Simulation summary

According to DFT-PBEsol, a P atom occupying an O lattice site (PO) (4-fold site) in Sr$_{3}$Sc$_{2}$O$_{5}$Te (P4/mmm) (10% P) (remark: doubtful: the moment doesn't fit the electron count, so bands are partly filled on this k-mesh) has a total magnetic moment per cell of 0.759 μ_B and a maximum local spin moment of 0.227 μ_B.
According to MS0, a B atom occupying a Si lattice site (BSi) in reidite (ZrSiO$_{4}$) (I4$_{1}$/a) (1 in 10) has a total magnetic moment per cell of 1 μ_B and a maximum local spin moment of 0.190 μ_B.
According to MS1, a neutral Zn vacancy (VZn) (site 2 of 4) in Cd$_{3}$Zn$_{4}$S$_{7}$ (Cm) (28-atom cell) (remark: doubtful: the moment doesn't fit the electron count, so bands are partly filled on this k-mesh) has a total magnetic moment per cell of 1.663 μ_B and a maximum local spin moment of 0.259 μ_B.
At the DFT (LDA) level, a Bi atom occupying a S lattice site (BiS) in 1T-PtS$_{2}$ (1 in 18) (remark: doubtful) shows a total magnetic moment per cell of 0.234 μ_B and a maximum local spin moment of 0.023 μ_B.